ωB97M-V//ωB97X-D3(BJ) predicts that the removal of NiPr2 from gaseous GeH3(NiPr2) to leave GeH3 (remark: not checked against measurements) has a bond dissociation energy at 0 K of 2.91 eV.
RPBE ΔSCF on r2SCAN+rVV10 geometries gives a Zr atom (bonded to 4 Cl, and to 2 Ir of the surface) of intact adsorbed ZrCl4 on uncovered (111) face of iridium (adsorbed at a surface density of 0.98 × 10¹⁴ per cm²) (remark: not checked against measurements; less sure for a transition metal in a compound) a core-level Zr 3d5/2 binding-energy shift (relative to Zr bonded to 4 Cl in gaseous ZrCl4, after adding the adsorbate-free surface's work function) of -3.33 eV.
ωB97M-V//ωB97X-D3(BJ) gives the gas-phase ligand exchange Pt(CH3)2(cod) + AlH3 → PtH(CH3)(cod) + AlH2(CH3) (cod: 1,5-cyclooctadiene) (remark: not checked against measurements) a reaction enthalpy at 298 K of -40.9 kJ/mol, a Gibbs energy of reaction at 100 °C and 1 bar of -54.8 kJ/mol, a Gibbs energy of reaction at 200 °C and 1 bar of -58.2 kJ/mol, a Gibbs energy of reaction at 300 °C and 1 bar of -61.5 kJ/mol and a Gibbs energy of reaction at 400 °C and 1 bar of -64.8 kJ/mol.
ωB97M-V/SMD//B3LYP-D4 with no outer waters gives [Co(C2H4NO2)(OH)(H2O)3](aq) (octahedral, quartet, ligand bound by 1 amine N and 1 carboxyl O; ligand, in any protonation state: glycinate) a Wiberg bond order from Co to the ligand's carboxyl O of 0.17, a Wiberg bond order from Co to the ligand's amine N of 0.20, a Wiberg bond order from Co to hydroxide of 0.33 and a Wiberg bond order from Co to water of 0.12.
r2SCAN+rVV10//rev-vdW-DF2 predicts that the reaction SiBr* → Br* + Si* on Si-terminated TaSi2(10-12) (remark: not checked against measurements) has a reaction energy (each species adsorbed separately) of -0.19 eV.
r2SCAN molecular dynamics predicts that one impact of a neutral 48 eV Ar atom on graphite(0001) surface (incident along the normal, aimed at a point 0.1 Å from the highest C atom, on a line that passes 0.10 Å from C at the top and 1.36 Å from C at the top, slab at 0 K, depths below the host's highest atom, negative above it) (remark: one trajectory, not a mean) has a kinetic energy of the slab (at 182.6 fs) of 16.56 eV and a kinetic energy of the slab (at 347.7 fs) of 14.27 eV.
r2SCAN+rVV10 gives the 8-formula-unit perovskite CaTiO3 cell containing 2 H in interstitial positions and 1 vacant Ca site (lowest-energy config. found, stress = 0, SG P1, pseudocubic a ≤ b ≤ c) (remark: this method missed its lab check; the cell is polar, so this may be a frozen ferroelectric's response) a soft-mode frequency along a of 99 cm-1, a soft-mode frequency along b of 117 cm-1, a soft-mode frequency along c of 223 cm-1, a soft-mode share of the ionic permittivity along a of 0.28, a soft-mode share of the ionic permittivity along b of 0.14 and a soft-mode share of the ionic permittivity along c of 0.13.
r2SCAN with a full core hole gives an O atom (neighbours Ga at 1.83 Å (which has 4 O), Ga at 1.83 Å (4 O), In at 2.20 Å (6 O)) in amorphous InGaZnO4 of low density (5.24 g/cm³) (defect-free, quenched sample 3, 1 eV broadening, energy scale calibrated to ZnO's measured peak) (remark: such values missed their lab check; a learned potential made the glass) an onset of the O K-edge absorption (where the cross-section reaches 0.25 Mb) of 532.62 eV, a centroid of the O K-edge absorption (over 528 to 548 eV) of 538.56 eV, a peak energy of the O K-edge absorption (1st of 3 peaks) of 534.5 eV, a peak energy of the O K-edge absorption (2nd of 3 peaks) of 537.3 eV and a peak energy of the O K-edge absorption (3rd of 3 peaks) of 541.7 eV.
DFT (PBEsol) predicts that an anatase cell of 12 TiO2 units in which bismuth replaces 2 of the titanium atoms and 1 oxygen atom is missing (most stable configuration found, cell and ions fully relaxed, P1 symmetry, ideal anatase axes (a ≤ b), single-domain response at fixed strain, T = 0 K) (remark: the same calculation in r2SCAN+rVV10 missed its lab check; the anatase cell is partly reconstructed) has a mean static permittivity of 28.3, a static permittivity along a of 29.6, a static permittivity along b of 29.7 and a static permittivity along c of 25.5.
ωB97M(2)//PBE0-D3(BJ) gives the gas-phase reaction V(NiPr2)4 → V(NHiPr)(NiPr2)3 + propene (remark: not checked against measurements) an activation enthalpy at 298 K (one step) of 296.7 kJ/mol.
HSE06 hybrid DFT predicts that vanadium on a lattice site in diamond cubic Si (space group Fd-3m) (charge 0, spin 1/2, about D2d symmetry, nucleus: Si with 4 Si at 2.36 Å, 5.94 Å from the atom with the most spin, mean of 4 alike) (remark: the ground state is unsure; sensitive to the k-mesh; the isotropic part lacks core polarization) has an isotropic ²⁹Si hyperfine coupling a of 4.73 MHz and an axial ²⁹Si hyperfine coupling b (A∥ = a + 2b) of 1.29 MHz.
r2SCAN+rVV10 predicts that the band of the antisymmetric C-H stretch of CH3 bonded to C (6 modes per cell) at the reacting site after the step Hf(NEtMe)4 → Hf(NEtMe)3* + NEtMe* on Si3N4(0001) (β phase, clean surface) (slab model with a cell area of 1.5 nm²) (remark: such values missed their lab check in r2SCAN+rVV10; the product may have lower forms) has a harmonic wavenumber (intensity-weighted mean) of 3082 cm-1, an anharmonic wavenumber (Morse estimate) of 2952 cm-1 and a harmonic wavenumber with D in place of H of 2281 cm-1.
HSE06 (partly with r2SCAN force constants) + T-matrix and Boltzmann transport predicts that Al on the Ge site (AlGe) in rutile GeO2 (-1 charge state, 1 × 10²⁰ defects per cm³, excluding scattering by free carriers, isotropic average) (remark: the same calculation in r2SCAN missed its lab check on dopants that give free carriers; the defect's scattering is probably a little low) has a reduction of the lattice thermal conductivity at 300 K of 6.8 % and an added thermal resistivity at 300 K of 1.4 m K/kW.
PBE0-D3(BJ)//ωB97X-D3(BJ) predicts that dissociative ionization of gaseous PCl2(NCO) into PCl(NCO) + Cl⁺ + 2 e⁻ by electron impact (remark: not checked against measurements) has a thermochemical threshold energy at 0 K of 16.23 eV.
r2SCAN-D4//ωB97X-D3(BJ) gives O atom elimination from NbOBr2 upon gas-phase electron capture to leave the NbBr2⁻ anion (remark: not checked against measurements; a ground state's spin is unsure) a thermochemical threshold energy at 0 K of 5.81 eV.
LAK on r2SCAN geometries predicts that β-phase Ga2O3 (C2/m) doped on Ga sites to Mo/(Mo + Ga) = 2.5 at.% (9.5×10²⁰ Mo atoms/cm³) (ordered array of neutral impurities, 6 nearest-neighbor O, pure host's r2SCAN lattice, spin-orbit coupling neglected) (remark: not checked against measurements) has a magnetic moment per dopant of 3 μB, a magnetic moment on Mo of 2.54 μB and a magnetic moment on Mo's neighbors of 0.13 μB.
HSE06 (partly with r2SCAN force constants) + T-matrix and Boltzmann transport predicts that Sb on the B site (SbB) in c-BP (defect charge +1, spin moment 1 μ_B, phonon-electron scattering not included) (remark: the same calculation in r2SCAN missed its lab check on dopants that give free carriers; leaves out scattering by the defect's spin or reorientation; from a small supercell, whose images affect the defect strongly) has a threshold defect concentration (lowering the lattice thermal conductivity at 300 K by 10%) of 1.5e+18 cm⁻³ and a threshold defect concentration (lowering the lattice thermal conductivity at 300 K by 50%) of 2.6e+19 cm⁻³.
HSE06 on r2SCAN+rVV10 geometries predicts that B3 (zinc blende) Ga0.75Sc0.25N with compensating vacancy fractions of 2.08% on the cation site and 2.08% on the N site (cell and ions relaxed to zero stress, single Ga35Sc12N47 SQS cell) (remark: not checked against measurements) has a highest filled level relative to the wurtzite phase's (aligned at the anions) of 0.27 eV and a lowest empty level relative to the wurtzite phase's (aligned at the anions) of -0.09 eV.
DD-RSH-CAM predicts that an interstitial Ti atom (Ti_i) in cubic In2O3 (remark: a lower state may be missing; this method missed its lab check on levels) has a zero phonon line (hole capture at charge +3) of 2.72 eV, a relaxation energy (hole capture at charge +3) of 1.40 eV, a mean phonon energy (hole capture at charge +3) of 64 meV, a lower bound on the Huang Rhys factor (hole capture at charge +3) of 21.9, a classical barrier to nonradiative capture (hole capture at charge +3) of 0.31 eV and an emission peak if radiative (hole capture at charge +3) of 1.32 eV.
ωB97M-V/SMD//B3LYP-D4 with no outer waters predicts that the aqueous [WO2F3(H2O)]⁻ ion (distorted octahedral structure, 2S + 1 = 1) has a lowest Wiberg bond order from W to F of 0.47, a highest Wiberg bond order from W to F of 0.59, a lowest Wiberg bond order from W to oxo of 1.60, a highest Wiberg bond order from W to oxo of 1.68 and a Wiberg bond order from W to water of 0.19.
optB88-vdW//r2SCAN+rVV10 predicts that the reaction O-H* + MoCl5 → O-MoCl4* + HCl at a full inhibitor layer of CF3COOH (bound by CF3COOH + OH* → C2O2F3* + H2O; 3.6 per nm²) on amorphous Al2O3 with 7.2 OH/nm² (1.11 nm² periodic slab model) (remark: not checked against measurements; one patch of a glass that a learned potential made; the slab has a lower form) has a transition-state energy (relative to the separated reactants) of 1.16 eV, an activation barrier (from the adsorbed state) of 2.12 eV, a shift of the transition-state energy by the inhibitor (inhibited less uninhibited surface, each at its best site) of 2.39 eV, a reaction energy (from the separated reactants to the adsorbed products) of 0.19 eV and a reaction energy (from the separated reactants to the separated products) of 0.36 eV.
binary-encounter-Bethe (BEB) theory on Hartree-Fock orbitals with an ωB97M-V threshold predicts that gaseous MoCl3(OtBu) (name: (tert-butoxo)trichloromolybdenum) (remark: not checked against measurements; Hartree-Fock's electronic state may differ from DFT's) has a total electron-impact ionization cross section at 10 eV of 0.132 Å², a total electron-impact ionization cross section at 12 eV of 0.329 Å², a total electron-impact ionization cross section at 15 eV of 1.91 Å², a total electron-impact ionization cross section at 20 eV of 7.19 Å², a total electron-impact ionization cross section at 30 eV of 15.0 Å² and a total electron-impact ionization cross section at 50 eV of 21.9 Å².
B3LYP-D4/C-PCM gives the fifth intermediate in the aqueous cleavage of the Si-N bond of Si(NH2)(OH)2-NH2 (a cluster model of silicon nitride) by OH⁻ (3 further explicit waters, etchant at 1 mol/L, associative path; at this point: adduct) a Si-N distance (bond to the leaving group) of 2.115 Å.
r2SCAN meta-GGA predicts that the 48 Zn atoms in amorphous In-Ga-Zn-O (In:Ga:Zn = 1:1:4) (sample 1, generated by quenching, no defect introduced) (remark: such values missed their lab check; a learned potential made the glass) has a mean size of the quadrupole coupling C_Q of ⁶⁷Zn (over all) of 18.9 MHz, a mean size of the quadrupole coupling C_Q of ⁶⁷Zn (over the 38 bonded to 4 O) of 18.8 MHz and a mean size of the quadrupole coupling C_Q of ⁶⁷Zn (over the 9 bonded to 5 O) of 16.3 MHz.
PBE0-D3(BJ)//ωB97X-D3(BJ) predicts that the gas-phase ion-pair formation e⁻ + Ti(NCO)(OMe)3 → Ti(OMe)3⁺ + NCO⁻ + e⁻ (remark: not checked against measurements) has a thermochemical threshold energy at 0 K of 7.55 eV.
HISS predicts that an O vacancy in amorphous In-Ga-Zn oxide (In:Ga:Zn = 1:3:6) (mean over sites) (remark: a learned potential made the glass; not checked against measurements; some of its traps are shallow in r2SCAN, and may ionise in a larger cell) has a transition level below conduction band (+2/0) of 0.40 eV, a transition level below conduction band (+2/0, after any downhill hop at each charge) of 0.30 eV and a transition level below conduction band (+2/0, with both charges kept at one site) of 0.55 eV.
ωB97X-D3(BJ) gives gaseous RuCpH(CO)2⁻ (doublet, anion of: dicarbonyl(cyclopentadienyl)hydridoruthenium) (remark: the ion is at best metastable) a smallest C-Ru-H angle of 83 degrees, a largest C-Ru-H angle of 85 degrees and a Cp-Ru-H angle of 124 degrees.
r2SCAN meta-GGA gives a Ga atom (bonded to 4 O; 3.49 Å from the defect) at an O vacancy (charge 0; the missing O was bonded to 3 In and 1 Ga; nearest metals Ga at 1.8 Å, In at 2.0 Å, In at 2.4 Å, In at 2.5 Å and Ga at 3.5 Å) in amorphous In-Ga-Zn-O (In:Ga:Zn = 2:1:2) (remark: not checked against measurements; a learned potential made the glass; with the core hole its sign may differ) an initial-state Ga 1s binding-energy shift (relative to its element's mean in the defect-free film) of 0.23 eV and an initial-state Ga 1s binding-energy shift (relative to the same atom without the defect) of 0.15 eV.
harmonic transition-state theory on RPBE//rev-vdW-DF2 gives CH4* dissociation to CH3* + H* on the (110) face of the γ phase of TiAl, Al-terminated a log10 of the forward rate constant in s⁻¹ (200 °C) of -7.0, a log10 of the forward rate constant in s⁻¹ (300 °C) of -4.0, a log10 of the forward rate constant in s⁻¹ (400 °C) of -1.9 and a log10 of the reaction probability per collision from the gas (300 °C) of -16.9.
rev-vdW-DF2//r2SCAN+rVV10 gives tetrakis(ethylmethylamido)hafnium adsorbed on a full inhibitor layer of butanal (bound by butanal → C4H7O* + ½ H2; 4.0 per nm²), less one molecule per cell, on clean (110) facet of W (1.48 nm² periodic slab model) (remark: not checked against measurements) a molecular adsorption energy (negative if bound) of -0.92 eV.
r2SCAN+rVV10 gives In-substituted, oxygen-deficient TiO2 (α-PbO2 type, 2 Ti replaced and 1 O removed per 8 f.u.) (energetically preferred among sampled configurations, mechanically free) (remark: this method missed its lab check; the α-PbO2-type cell is partly reconstructed; these methods wrongly put other TiO2 phases below rutile; the α-PbO2-type cell's phonons weren't tested) an energy relative to the rutile phase of 5.4 meV per formula unit.
r2SCAN ΔSCF on r2SCAN+rVV10 geometries predicts that a C atom (bonded to 3 H and N, and to Ru of the surface; one of 2 alike) of intact adsorbed Sn(NMe2)4 on clean RuAl(110) (adsorbed at a surface density of 1.00 × 10¹⁴ per cm²) (remark: its lab check passed, but had no case like this; partly dissociated, with a bond stretched by over 18%; at best metastable, as a reacted form is lower) has a core-level C 1s binding energy (from the Fermi level, calibrated to one measured line) of 285.22 eV.